Simulation summary

When the (001) surface of W4Ni2Rh3Ir7 [P-4m2] (no spin) is calculated with r²SCAN, the γ_surf is 3.0 J m⁻².
We ran r²SCAN+U+rVV10 on the (101) surface of Cu(NO3)2 [P41212] (remark: perhaps lowered by a distortion) and found that its γ_surf is 0.1 J m⁻².
When the (21-31) facet of Na6SrTh6F30 [R-3] is calculated with r²SCAN+rVV10 (remark: perhaps lowered by a distortion), the γ_surf is 0.9 J m⁻².
We ran r²SCAN on the (10-10) facet of SrZnSi [P63/mmc] and found that its γ_surf is 0.9 J m⁻².
When the (011) facet of LiPr2TaO6 [P21/c] is calculated with r²SCAN, the γ_surf is 1.0 J m⁻².
When the (010) facet of Ca2ZrO4 [Pbam] is calculated with r²SCAN, the γ_surf is 1.3 J m⁻².
When the (017) facet of Mn4FeCo3 [Immm] is calculated with r²SCAN, the γ_surf is 2.4 J m⁻².
When the (01-12) facet of tellurium(VI) oxide [R-3c] is calculated with r²SCAN, the γ_surf is 1.4 J m⁻².
We ran r²SCAN on the (11-2) facet of CaLa3Hf2Ru2O12 [P1] and found that its γ_surf is 1.4 J m⁻².
We ran r²SCAN on the (111) facet of K3Zn3As2P [Cmcm] and found that its γ_surf is 0.5 J m⁻².
When the (021) facet of Hf8N [Pnnm] is calculated with r²SCAN, the γ_surf is 2.2 J m⁻².
When the (11-1) surface of Cu2Nb7TcO20F [Cm] is calculated with r²SCAN, the γ_surf is 1.0 J m⁻².